Computed values

Task: estimate the DFT-r2SCAN result for LaYH₆O₆ (P6̄).
Answer: electron effective mass m* 0.60 mₑ

Task: estimate the DFT-PBE result for LaTaO4 (P-4m2) (at 4.5 GPa).
Answer: electron effective mass m* 0.83 mₑ

Task: estimate the DFT-PBEsol result for Zn₅S₄Se (I4̄m2).
Answer: electron effective mass m* 0.15 mₑ

Q: What does PW91 give for a 2D sheet of Zr₃Cl₄F₂ (+0.75% uniaxial strain in its plane, at right angles to a shortest lattice vector) (remark: doubtful)?
A: The electron effective mass m* is 1.17 mₑ.